DFT results

Sn₅Te₆ (0001) (R3̄m, No. 166)
functional: r²SCAN
surface energy: 0.06 J/m2

Ni₉ZnO₁₀ (103̄) (P1̄, No. 2)
functional: r2SCAN+U
surface energy: 1.10 J/m2

Sn₄CuPt₂ (101̄1) (R3̄m, No. 166)
functional: r²SCAN
surface energy: 0.73 J/m2

Ru3Nb5O16 (P1), (01-1) surface
functional: r²SCAN
surface energy: 1.38 J/m2

HfNiAl (P-62m), (11-21) surface, no spin
functional: r²SCAN
surface energy: 2.09 J/m2

Hf₇PdO₁₆ (112̄) (Cc, No. 9)
functional: r²SCAN
remark: may be polar
surface energy: 1.67 J/m2

Al₁₁CuTi₄ (111) (I4/mmm, No. 139)
functional: r²SCAN
surface energy: 1.41 J/m2

PbSr₃₂Ge₇N₃₂ (021) (C2, No. 5)
functional: r²SCAN
surface energy: 0.74 J/m2